Computed values

Calculations on Ba₂Cl₇Sc (P2₁, monoclinic) with r2SCAN+rVV10 yield a formation energy per atom of -2.81 eV atom⁻¹.